MACE-MPA-0 (machine-learned potential) gives C5MoSi3W [R3m, no. 160] (-1.5% (0001) biaxial strain) an energy relative to the unstrained cell of 5.430 meV/atom and a mean in-plane stress, positive in tension of -5.252 GPa.
PET-OMat-S (machine-learned potential) predicts that AgAuIn2Ni [P3m1, no. 156] (ε_[11-20] = -2%, uniaxial) has an energy relative to the unstrained cell of 0.572 meV/atom and a uniaxial stress, positive in tension of -0.468 GPa.